formula & case & functional & remark & Voronoi atomic spin population ρ [electrons] \\
\hline
silicon & copper at a substitutional site, charge -2, spin 1/2, about Cs symmetry, nucleus: Si with 4 Si at 2.34 to 2.36 Å, 5.81 Å from the atom with the most spin & DD-PBE0 on HSE06 geometries & - & 0.014 \\
4H-silicon carbide & pair made of fluorine substituting for carbon and a silicon-site vacancy, 4H polytype, charge +2, spin 3/2, on the hexagonal site of Si and the quasi-cubic site of C, about Cs symmetry, nucleus: Si with 4 C at 1.85 to 1.90 Å, 1.85 Å from the atom with the most spin, mean of 2 alike, the higher in isotropic coupling's size of 2 such & r2SCAN on HSE06 geometries & a state with opposed spins is lower; not HSE06's ground state & 0.007 \\